Simulation summary

[HSE06] TlAg2InO4 (No. 164): V/N = 15.5 Å3/atom